{"compound": "α-AlF₃(01-12) with one extra AlF₃ formula unit", "system": "reaction Al* + 3 F* + 3 HCOOH(g) → Al(HCOO)3(g) + 3 HF(g) at the added Al atom (originally bonded to 5 F), simulation cell with a 1.92 nm² cross-section parallel to the surface", "method": "ωB97M-V//r²SCAN+rVV10", "remark": "r2SCAN+rVV10 missed its lab check on which materials etch", "overall reaction energy per removed atom [eV]": 3.13}
{"compound": "MnO bulk", "space_group": "R-3m", "system": "etch reaction MnO(s) + 2 Hacac(g) → Mn(acac)2(g) + H2O(g)", "method": "HSE06-D3(BJ)//r²SCAN+rVV10", "remark": "only r2SCAN+rVV10 has a lab check's verdict", "overall reaction energy per removed atom [eV]": 0.21}
{"compound": "HfF₄ bulk", "space_group": "C2/c", "system": "etch reaction HfF4(s) + HI(g) → HfF3I(g) + HF(g)", "method": "r²SCAN+rVV10", "overall reaction energy per removed atom [eV]": 3.04}
{"compound": "fluorinated α-Al₂O₃(0001) with 10.2 F/nm²", "system": "reaction Al* + 3 F* + 2 CH4(g) → Al vacancy + AlF(CH3)2(g) + 2 HF(g) at a top Al atom (originally bonded to 3 F and 3 O), reconstructed surface, 1.37 nm² cell", "method": "HSE06-D3(BJ)//r²SCAN+rVV10", "remark": "r2SCAN+rVV10 missed its lab check on which materials etch; the starting site has a lower form; the surface has many rebuilt forms, and lower ones may exist", "overall reaction energy per removed atom [eV]": 8.07}
{"compound": "InF₃(01-12) slab", "system": "reaction In* + 3 F* + 2 pyridine(g) → In vacancy + InF3(py)2(g) (py = pyridine) at a top In atom (originally bonded to 6 F), simulation cell with a 1.17 nm² cross-section parallel to the surface", "method": "r²SCAN+rVV10", "remark": "not checked against measurements", "overall reaction energy per removed atom [eV]": 2.20}
{"compound": "NiF₂(110) slab", "system": "reaction Ni* + 2 F* + 2 SiCl4(g) → Ni vacancy + NiCl2(g) + 2 SiFCl3(g) at a top Ni atom (originally bonded to 5 F), simulation cell with a 1.20 nm² cross-section parallel to the surface", "method": "rev-vdW-DF2//r²SCAN+rVV10", "remark": "r2SCAN+rVV10 missed its lab check on which materials etch; its electronic state is in doubt", "overall reaction energy per removed atom [eV]": 1.98}
{"compound": "exposed (100) plane of delta-phase ZnCl₂", "system": "reaction Zn* + 2 Cl* + 2 CH3CN(g) → Zn vacancy + ZnCl2(CH3CN)2(g) at a top Zn atom (originally bonded to 4 Cl), simulation cell with a 1.82 nm² cross-section parallel to the surface", "method": "rev-vdW-DF2//r²SCAN+rVV10", "remark": "not checked against measurements", "overall reaction energy per removed atom [eV]": 1.25}
{"compound": "GaF₃ (01-12) with one GaF₃ unit added", "system": "reaction Ga* + 3 F* + Hhfac(g) → GaF2(hfac)(g) + HF(g) at the added Ga atom (originally bonded to 6 F), simulation cell with a 2.01 nm² cross-section parallel to the surface", "method": "RPBE//r²SCAN+rVV10", "remark": "r2SCAN+rVV10 missed its lab check on which materials etch", "overall reaction energy per removed atom [eV]": 0.44}
{"compound": "MgCl₂(10-14) slab", "system": "reaction Mg* + 2 Cl* + 2 NH3(g) → Mg vacancy + Mg(NH2)2(g) + 2 HCl(g) at a top Mg atom (originally bonded to 5 Cl), simulation cell with a 1.56 nm² cross-section parallel to the surface", "method": "RPBE//r²SCAN+rVV10", "remark": "r2SCAN+rVV10 missed its lab check on which materials etch", "overall reaction energy per removed atom [eV]": 4.96}
{"compound": "fluorinated (110)-oriented rutile SnO₂ with a surface fluorine concentration of 9.3 atoms nm⁻²", "system": "reaction Sn* + 4 F* + 2 HCOOH(g) → Sn vacancy + SnF2(HCOO)2(g) + 2 HF(g) at a top Sn atom (originally bonded to 5 O and 1 F), simulation cell with a 1.29 nm² cross-section parallel to the surface", "method": "HSE06-D3(BJ)//r²SCAN+rVV10", "remark": "r2SCAN+rVV10 missed its lab check on which materials etch; sensitive to the slab's thickness", "overall reaction energy per removed atom [eV]": 5.29}
{"compound": "five-coordinate site of ScF₃(100)", "system": "reaction Sc* + 3 F* + 3 SiCl4(g) → Sc vacancy + ScCl3(g) + 3 SiFCl3(g) at a top Sc atom (originally bonded to 5 F), simulation cell with a 1.62 nm² cross-section parallel to the surface", "method": "r²SCAN+rVV10", "remark": "this method missed its lab check on which materials etch; the vacancy's form may be peculiar to r2SCAN+rVV10", "overall reaction energy per removed atom [eV]": 4.18}
{"compound": "YF₃ bulk", "space_group": "Pnma", "system": "etch reaction YF3(s) + H(Me2amd)(g) → YF2(Me2amd)(g) + HF(g) (Me2amd = N,N'-dimethylacetamidinate)", "method": "r²SCAN+rVV10", "overall reaction energy per removed atom [eV]": 4.81}
{"compound": "Ru(0001) slab with an adatom", "system": "reaction Ru* + 2 HCl(g) + 3 CO(g) → RuCl2(CO)3(g) + H2(g) at the added Ru atom (originally bonded to 3 Ru), simulation cell with a 1.57 nm² cross-section parallel to the surface", "method": "rev-vdW-DF2//r²SCAN+rVV10", "remark": "not checked against measurements; its electronic state is in doubt", "overall reaction energy per removed atom [eV]": -3.96}
{"compound": "SnF₄ bulk", "space_group": "I4/mmm", "system": "etch reaction SnF4(s) + 3 CH3SH(g) → SnF(SCH3)3(g) + 3 HF(g)", "method": "r²SCAN+rVV10", "overall reaction energy per removed atom [eV]": 1.56}
{"compound": "fluorinated β-Ga2O3(010), with 11.6 F per nm²", "system": "reaction Ga* + 3 F* + Hdmae(g) → Ga vacancy + GaF2(dmae)(g) + HF(g) (dmae = 2-dimethylaminoethoxide) at a top Ga atom (originally bonded to 3 F and 2 O), 1.37 nm² cell", "method": "ωB97M-V//r²SCAN+rVV10", "remark": "r2SCAN+rVV10 missed its lab check on which materials etch; the surface is metastable, as it has a lower form", "overall reaction energy per removed atom [eV]": 3.84}
{"compound": "fluorinated wurtzite ZnO(10-10), with 11.9 F per nm²", "system": "reaction Zn* + 2 F* + 2 NH3(g) → Zn vacancy + Zn(NH2)2(g) + 2 HF(g) at a top Zn atom (originally bonded to 4 F and 1 O), 1.34 nm² cell", "method": "r²SCAN+rVV10", "remark": "this method missed its lab check on which materials etch; the surface is metastable, as it has a lower form", "overall reaction energy per removed atom [eV]": 3.84}
{"compound": "Cl-terminated m-HfO₂(-111) (9.2 Cl nm⁻²)", "system": "reaction Hf* + 4 Cl* + CH3OH(g) → Hf vacancy + HfCl3(OCH3)(g) + HCl(g) at a top Hf atom (originally bonded to 4 O and 3 Cl), simulation cell with a 1.31 nm² cross-section parallel to the surface", "method": "RPBE//r²SCAN+rVV10", "remark": "r2SCAN+rVV10 missed its lab check on which materials etch; includes the strain of a crowded layer; may include a rearrangement of the surface", "overall reaction energy per removed atom [eV]": -2.37}
{"compound": "bulk MgF2", "space_group": "P42/mnm", "system": "etch reaction MgF2(s) + HCOOH(g) → MgF(HCOO)(g) + HF(g)", "method": "HSE06-D3(BJ)//r²SCAN+rVV10", "remark": "only r2SCAN+rVV10 has a lab check's verdict", "overall reaction energy per removed atom [eV]": 3.78}
{"compound": "β-ZrF4(100)", "system": "reaction Zr* + 4 F* + 3 SiBr4(g) → Zr vacancy + ZrFBr3(g) + 3 SiFBr3(g) at a top Zr atom (originally bonded to 6 F), 1.54 nm² cell", "method": "r²SCAN+rVV10", "remark": "this method missed its lab check on which materials etch", "overall reaction energy per removed atom [eV]": 2.33}
{"compound": "F-terminated m-ZrO₂(-111) (18.0 F nm⁻²)", "system": "reaction Zr* + 4 F* + 2 Zn(C2H5)2(g) → Zr vacancy + ZrF2(C2H5)2(g) + 2 ZnF(C2H5)(g) at a top Zr atom (originally bonded to already come out onto the surface, 6.4 Å from its site, and has 6 F), reconstructed surface, 1.33 nm² cell", "method": "rev-vdW-DF2//r²SCAN+rVV10", "remark": "r2SCAN+rVV10 missed its lab check on which materials etch; the surface has many rebuilt forms, and lower ones may exist; the surface is metastable, as it has a lower form", "overall reaction energy per removed atom [eV]": 4.38}
{"compound": "TiO₂ bulk", "space_group": "I41/amd", "system": "etch reaction TiO2(s) + 4 CH3OH(g) → Ti(OCH3)4(g) + 2 H2O(g)", "method": "RPBE//r²SCAN+rVV10", "remark": "only r2SCAN+rVV10 has a lab check's verdict", "overall reaction energy per removed atom [eV]": 0.05}
{"compound": "NiCl2(10-14)", "system": "reaction Ni* + 2 Cl* + 2 PEt3(g) → Ni vacancy + NiCl2(PEt3)2(g) at a top Ni atom (originally bonded to 5 Cl), 1.44 nm² cell", "method": "HSE06-D3(BJ)//r²SCAN+rVV10", "remark": "not checked against measurements; another spin state is close in energy", "overall reaction energy per removed atom [eV]": 0.09}
{"compound": "LaF₃ bulk", "space_group": "P-3c1", "system": "etch reaction LaF3(s) + H2O(g) → LaF2(OH)(g) + HF(g)", "method": "r²SCAN+rVV10", "overall reaction energy per removed atom [eV]": 5.28}
{"compound": "ZrF₄ bulk", "space_group": "C2/c", "system": "etch reaction ZrF4(s) + CH3OH(g) → ZrF3(OCH3)(g) + HF(g)", "method": "rev-vdW-DF2//r²SCAN+rVV10", "remark": "only r2SCAN+rVV10 has a lab check's verdict", "overall reaction energy per removed atom [eV]": 2.23}
{"compound": "CuI bulk", "space_group": "F-43m", "system": "etch reaction CuI(s) + 2 CO(g) → CuI(CO)2(g)", "method": "RPBE//r²SCAN+rVV10", "remark": "only r2SCAN+rVV10 has a lab check's verdict", "overall reaction energy per removed atom [eV]": -0.65}
{"compound": "CaO bulk", "space_group": "Fm-3m", "system": "etch reaction CaO(s) + 2 Hacac(g) → Ca(acac)2(g) + H2O(g)", "method": "r²SCAN+rVV10", "overall reaction energy per removed atom [eV]": 0.27}
{"compound": "bare MgO(100) surface", "system": "reaction Mg* + 2 HCl(g) + 2 CO(g) → Mg vacancy holding 2 H + MgCl2(CO)2(g) at a top Mg atom (originally bonded to 5 O), simulation cell with a 1.41 nm² cross-section parallel to the surface", "method": "ωB97M-V//r²SCAN+rVV10", "remark": "not checked against measurements", "overall reaction energy per removed atom [eV]": 0.31}
{"compound": "amorphous-phase AlOF", "system": "reaction Al* + 3 F* + 2 SiCl4(g) → Al vacancy + AlFCl2(g) + 2 SiFCl3(g) at a top Al atom (originally bonded to 4 F and 2 O), reconstructed surface, 1.39 nm² cell", "method": "ωB97M-V//r²SCAN+rVV10", "remark": "r2SCAN+rVV10 missed its lab check on which materials etch; one site of one small amorphous model", "overall reaction energy per removed atom [eV]": 4.78}